OsAsP (P2/m) / r²SCAN / volume per atom: 15.9 Å³/atom